First-principles data

| Formula | Case | Theory | d_TS(Rh-C), breaking bond [Å] | abs(ν_imag) at the TS, rigid slab [cm-1] | net atomic Bader charges summed over the adsorbate in the transition state [e] | Change in forward activation energy on including zero-point energy [eV] |
|---|---|---|---|---|---|---|
| reaction Rh(CH2CHCHCH2)(Cp)* → Rh(Cp)* + CH2CHCHCH2* on Rh(211) precovered with 7.9 NH per nm² | supercell area of 1.78 nm² | rev-vdW-DF2 | 2.83 | 108 | -0.40 | -0.12 |